trigonal AgVTeO6 (space group P-31c), free holes / HSE06+SOC / Seebeck coefficient at 600 K and a carrier concentration of 1e+18 cm⁻³ 732 μV K⁻¹ / Seebeck coefficient at 600 K and a carrier concentration of 1e+19 cm⁻³ 534 μV K⁻¹ / Seebeck coefficient at 600 K and a carrier concentration of 1e+20 cm⁻³ 337 μV K⁻¹ / Seebeck coefficient at 600 K and a carrier concentration of 1e+21 cm⁻³ 155 μV K⁻¹
Fe5Pt (space group Cmmm) / DFT-PBEsol / intrinsic resistivity at 300 K 4.0 uOhm cm
MgCdTeSe (space group R3m) / HSE06+SOC / Seebeck coefficient S of the undoped material at 900 K -398 μV K⁻¹
Heusler Co2FeGe (space group Fm-3m), Co 2p core level, reference: CoTe2, in space group 164 / DFT-r2SCAN / core-level binding energy referenced to the Fermi level 778.78 eV / XPS chemical shift 0.72 eV / ΔBE (initial-state contribution) 0.81 eV / final-state contribution to the core-level shift -0.09 eV
rhombohedral BiRhF6 (space group R-3) / DFT-r2SCAN / low-frequency dielectric constant 9.5
trigonal Ba3Cu2RuO9 (space group P-3m1), temperature: 300 K / DFT-r2SCAN / upper cut-off frequency enclosing 50% of the integrated spectral thermal conductivity κ(ω) for 100 nm grains 75 1/cm / upper cut-off frequency enclosing 90% of the integrated spectral thermal conductivity κ(ω) for 100 nm grains 326 1/cm
monoclinic FeInAlF6 (space group C2) / r2SCAN+U / E_above_hull 55 meV atom⁻¹ / calculated density 3.65 g cm⁻³
BiSF (space group Pnma), electrons / HSE06+SOC / Seebeck coefficient at 900 K and a carrier concentration of 1e+18 cm⁻³ -690 μV K⁻¹ / Seebeck coefficient at 900 K and a carrier concentration of 1e+19 cm⁻³ -492 μV K⁻¹ / Seebeck coefficient at 900 K and a carrier concentration of 1e+20 cm⁻³ -295 μV K⁻¹ / Seebeck coefficient at 900 K and a carrier concentration of 1e+21 cm⁻³ -116 μV K⁻¹